## Zr3TiRh4 (P4/mmm, no. 123), (110)-oriented surface, 8.8 Å thin film
hybrid DFT (HSE06) results
density of states within about 0.2 eV of the Fermi energy: 0.515 states/eV per atom

## ZrPtSi2 (Cmcm, no. 63), (001)-oriented surface, 5.9 Å thin film
hybrid DFT (HSE06) results
density of states within about 0.2 eV of the Fermi energy: 0.561 states/eV per atom

## FeCoSi, (010)-cut slab, thickness ~7 Å, Zr replacing the outermost Co atoms
hybrid DFT (HSE06) results
density of states within about 0.2 eV of the Fermi energy: 0.423 states/eV per atom
near-EF spin polarization: -25.66 %
maximum local spin moment: 2.974 Bohr magnetons

## BaPdZnAl (R3m, no. 160)
TASK results
density of states within about 0.2 eV of the Fermi energy: 0.435 states/eV per atom
Fermi-surface average of vF: 6.602 10⁵ m/s

## YScAs (P4/nmm, no. 129), (100)-oriented surface, 8.1 Å thin film
MS-PBEl results
density of states within about 0.2 eV of the Fermi energy: 1.017 states/eV per atom

## IrNiGe2 (Pmc21, no. 26)
TASK results
density of states within about 0.2 eV of the Fermi energy: 0.270 states/eV per atom

## CoNi2Al4 (C2/m), (100) surface, 8.8 Å film
WC results
density of states within about 0.2 eV of the Fermi energy: 0.381 states/eV per atom

## Ca3RhCu (Pmmn, no. 59), (001)-oriented surface, 19.4 Å thin film
r2SCAN+SOC results
remark: doubtful
density of states within about 0.2 eV of the Fermi energy: 0.441 states/eV per atom

## PdAuAg (C2, no. 5), (100)-oriented surface, 6.9 Å thin film
BEEF-vdW results
density of states within about 0.2 eV of the Fermi energy: 0.406 states/eV per atom

## Ti4CO (I41md, no. 109), (110)-oriented surface, 7.4 Å thin film
SOGGA results
density of states within about 0.2 eV of the Fermi energy: 1.273 states/eV per atom

## MnIr2Al4, (0001) film, about 13 Å thick (on the ordered crystal's own axes), with Ga for the outermost Al
DFT (r2SCAN) results
density of states within about 0.2 eV of the Fermi energy: 0.372 states/eV per atom
near-EF spin polarization: -42.28 %
maximum local spin moment: 3.530 Bohr magnetons

## NiAgBi2 (P-3m1, no. 164)
DFT (LDA) results
density of states within about 0.2 eV of the Fermi energy: 0.410 states/eV per atom
Fermi-surface average of vF: 6.915 10⁵ m/s
Voigt–Reuss–Hill shear modulus: 30.30 GPa
modulus of elasticity (Hill average): 81.97 GPa
single-crystal elastic constant C11: 130.6 GPa
single-crystal elastic constant C12: 78.67 GPa